Simulation summary

Ca4AuZn3 intermetallic in P4/mmm was studied in r2SCAN, where its bulk modulus B equals 41 GPa.
Within the study of a defect (r2SCAN+rVV10, against HSE06's band edges), an interstitial carbon atom (C_i) in As4HgIn4Se in R3m is found to have an E_form (mid-gap Fermi level, growth conditions favoring the defect) of 4.20 eV and a formation energy of the interstitial with the Fermi level at midgap, referenced to the pure element of 4.20 eV.
Within the study of adsorption in HSE06 (starting from r2SCAN's structures), the (0001) face of Bi2O9Si3 in P63/m is found to have a H adsorption energy (HSE06) of 0.59 eV.
Within TASK, ZrMoO5 (zirconium molybdenum oxide) in C2/c is found to have a calculated bandgap of 2.69 eV.
Within G0W0 with the Bethe-Salpeter equation (from r2SCAN), CsK2PdF5 (cesium potassium palladium fluoride) in P4/mbm is found to have a calculated Eg^opt (G0W0+BSE) of 1.79 eV, a lowest G₀W₀-BSE excitation energy at Q = 0 of 1.79 eV and a calculated exciton binding energy Eb accounted for in the optical band gap of 4.64 eV.
Within r2SCAN, chalcopyrite BeSnAs2 in I-42d is found to have a net magnetization of 0.00 Bohr magnetons per atom.
SmInS3 (samarium indium sulfide) in Pmc21 was studied in r2SCAN, where its shear modulus μ equals 32 GPa and its E-modulus equals 83 GPa.
The (130) face of LaPd3Pt2 intermetallic in Cmmm was studied in LDA, where its electron work function equals 4.71 eV.
The (0001) face of Ta3MoS8 (tantalum molybdenum sulfide) in P63/mmc was studied in r2SCAN+rVV10, where its electron work function equals 6.16 eV.
Within PBEsol+U+V (U and V by linear response), Magnéli phase O9V5 (element: V) is found to have a maximum local magnetic moment (PBEsol+U+V) of 1.51 Bohr magnetons.
AlCdSbTe in R3m was studied in HSE06, where its calculated bandgap equals 1.75 eV.
Within HSE06, Ca2BiMnO6 in P21/c is found to have a calculated bandgap of 0.00 eV.